At the LAK on r2SCAN geometries level, a Zn atom (neighbours O at 1.93, 1.99 and 2.01 Å; nearest metal Zn at 2.81 Å; 2.44 Å from the defect) at an O vacancy holding one H (charge 0; as H on metal; the missing O was bonded to 5 Zn; nearest metals Zn at 2.0 Å, Zn at 2.2 Å, Zn at 2.2 Å, Zn at 2.4 Å and Zn at 2.4 Å) in amorphous Ga-Zn oxide (Ga:Zn = 1:5) (remark: not checked against measurements; a learned potential made the glass; it may ionize in a larger cell; the isotropic part lacks core polarization; this form is never the stable one in HSE06) shows a zinc-67 isotropic hyperfine constant of 216 MHz, a principal ⁶⁷Zn HFCC (smallest in magnitude) of 205 MHz, a ⁶⁷Zn HFC tensor principal value of intermediate magnitude of 208 MHz and a ⁶⁷Zn hyperfine tensor eigenvalue of greatest magnitude of 235 MHz.

According to r2SCAN meta-GGA, the metal with the most spin at interstitial H (charge 0; with a neutral H atom or a hole on O) in InGaZnO4 with an amorphous structure (remark: a learned potential made the glass; the isotropic part lacks core polarization; such forms are almost never the stable ones; some sites aren't minima in HSE06; most sites ionize in HSE06) has an isotropic ⁶⁷Zn hyperfine coupling (mean over 17 sites where that is Zn) of -38.0 MHz, an isotropic ⁶⁷Zn hyperfine coupling (lowest of 17 sites where that is Zn) of -69.0 MHz, an isotropic ⁶⁷Zn hyperfine coupling (highest of 17 sites where that is Zn) of 11.0 MHz and a scatter (1σ) of the isotropic ⁶⁷Zn hyperfine coupling (over 17 sites where that is Zn) of 24 MHz.

At the HSE06 on r2SCAN geometries level, a Zn atom (neighbours O at 1.94, 1.95 and 1.99 Å; nearest metal Zn at 2.85 Å; 1.87 Å from the defect) at an O vacancy (charge +1; the missing O was bonded to 1 In, 1 Ga and 2 Zn; nearest metals Zn at 1.9 Å, Zn at 1.9 Å, In at 2.2 Å, Ga at 2.9 Å and Ga at 3.6 Å) in a-In–Ga–Zn–O with cation ratio In:Ga:Zn = 1:1:2 (remark: not checked against measurements; a learned potential made the glass; it may ionize in a larger cell; the isotropic part lacks core polarization; this form is never the stable one in HSE06) shows a zinc-67 isotropic hyperfine constant of 190 MHz, a principal ⁶⁷Zn HFCC (smallest in magnitude) of 181 MHz, a ⁶⁷Zn HFC tensor principal value of intermediate magnitude of 182 MHz and a ⁶⁷Zn hyperfine tensor eigenvalue of greatest magnitude of 206 MHz.

At the HSE06 on r2SCAN geometries level, a Zn atom (neighbours O at 1.89, 2.06 and 2.07 Å; nearest metal Zn at 2.64 Å; 1.95 Å from the defect) with the most spin in its sphere at an O vacancy (charge +1; the missing O was bonded to 4 Zn; nearest metals Zn at 1.9 Å, Zn at 2.0 Å, Zn at 2.8 Å, Zn at 2.9 Å and Zn at 3.2 Å) in a-In–Ga–Zn–O with cation ratio In:Ga:Zn = 1:3:6 (remark: not checked against measurements; a learned potential made the glass; the isotropic part lacks core polarization; this form is never the stable one in HSE06) shows a zinc-67 isotropic hyperfine constant of 404 MHz, a principal ⁶⁷Zn HFCC (smallest in magnitude) of 392 MHz, a ⁶⁷Zn HFC tensor principal value of intermediate magnitude of 394 MHz and a ⁶⁷Zn hyperfine tensor eigenvalue of greatest magnitude of 426 MHz.

At the LAK on r2SCAN geometries level, a Zn atom (neighbours O at 1.98, 1.98, 2.02 and 2.36 Å; nearest metal Zn at 2.81 Å; 1.38 Å from the defect) at an O vacancy (charge +1; the missing O was bonded to 1 Ga and 2 Zn; nearest metals Zn at 1.4 Å, Ga at 1.8 Å, Zn at 3.0 Å, Zn at 3.3 Å and Ga at 3.4 Å) in amorphous Ga-Zn oxide (Ga:Zn = 1:2) (remark: not checked against measurements; a learned potential made the glass; the isotropic part lacks core polarization; this form is never the stable one in HSE06) shows a zinc-67 isotropic hyperfine constant of 51.9 MHz, a principal ⁶⁷Zn HFCC (smallest in magnitude) of 42.9 MHz, a ⁶⁷Zn HFC tensor principal value of intermediate magnitude of 50.4 MHz and a ⁶⁷Zn hyperfine tensor eigenvalue of greatest magnitude of 62.5 MHz.